First-principles data

Calculations on orthorhombic MgBeTe$_2$ in Pna2$_1$ (temperature: 300) with HSE yield a κ$_L$ along c at 300 K (HSE06, phonon BTE) of 13.87 W/m-K and an increase in lattice thermal conductivity on isotopic purification at 300 K (HSE06) of 13.1 %.
With HSE, we obtain for hexagonal lanthanum oxide in P$\bar{3}$m1 (temperature: 300) a κ$_L$ along c at 300 K (HSE06, phonon BTE) of 3.08 W/m-K.
Calculations on MgGeN2 in I-42d (temperature: 300) with HSE yield a κ$_L$ along c at 300 K (HSE06, phonon BTE) of 72.49 W/m-K.
Calculations on cubic rubidium disilicate in P$\bar{4}$3m (temperature: 300) with HSE yield a κ$_L$ along c at 300 K (HSE06, phonon BTE) of 1.12 W/m-K.
With HSE, we obtain for trigonal KGa$_3$Al$_2$SnP$_6$ in P3m1 (temperature: 300) a κ$_L$ along c at 300 K (HSE06, phonon BTE) of 2.24 W/m-K.
With HSE, we obtain for monoclinic Mg$_2$CdV$_2$O$_8$ in P2$_1$/c (temperature: 300) a κ$_L$ along c at 300 K (HSE06, phonon BTE) of 2.27 W/m-K.
Calculations on orthorhombic ditellurium pentoxide in P2$_1$2$_1$2 (temperature: 300) with HSE yield a κ$_L$ along c at 300 K (HSE06, phonon BTE) of 5.40 W/m-K.
With HSE, we obtain for zinc-blende boron nitride (temperature: 300, grain: 20) a κ$_L$ along c at 300 K (HSE06, phonon BTE) of 971.28 W/m-K. As measured, it has a thermal conductivity of 600 W/(m K) (cubic, polycrystal).
With HSE, we obtain for wurtzite ZnO in P63mc (temperature: 300) a κ$_L$ along c at 300 K (HSE06, phonon BTE) of 58.56 W/m-K. In experiments on it, the thermal conductivity is 54 W/(m K) (single crystal, along c, 300 K).
With HSE, we obtain for rhombohedral Lu$_6$MoO$_{12}$ (temperature: 300) a κ$_L$ along c at 300 K (HSE06, phonon BTE) of 3.12 W/m-K.
Calculations on RbLaSiO4 in P212121 (temperature: 300) with HSE yield a κ$_L$ along c at 300 K (HSE06, phonon BTE) of 1.45 W/m-K.
With HSE, we obtain for 4H-silicon carbide (temperature: 300) a κ$_L$ along c at 300 K (HSE06, phonon BTE) of 367.02 W/m-K. When it is measured, the thermal conductivity is 324 W/(m K) (4H, single crystal, along c, 300 K, semi-insulating).